Simulation summary

## Ge (germanium) (Fd-3m, No. 227), F_i at the 90° Shockley partial, Burgers vector 1/6⟨112⟩, line along ⟨110⟩, glide plane (111), core structure: glide set, with the single-period reconstruction, one defect per 16.1 Å of line
r²SCAN results
nearest-neighbor distance of F at the dislocation core, charge state -1: 1.99 angstrom
Löwdin Q(F), core site, charge state -1: -0.55 e
distance of the lowest-energy site from the dislocation core centre, charge state -1: 1.2 angstrom
Voronoi excess volume, before segregation, of its most favourable core site at charge -1: 2.5 %

## SiC (silicon carbide) (P6_3mc, No. 186), C-site F at the C-core Frank partial dislocation of vacancy character, 4H polytype, b = 1/4[0001], line direction ⟨11-20⟩, fault plane (0001), lowest-energy core found, one defect every 12.3 Å along the line
r²SCAN results
nearest-neighbor distance of F at the dislocation core, charge state +1: 1.62 angstrom
Löwdin Q(F), core site, charge state +1: -0.46 e
distance of the lowest-energy site from the dislocation core centre, charge state +1: 2.3 angstrom
Voronoi excess volume, before segregation, of its most favourable core site at charge +1: -0.4 %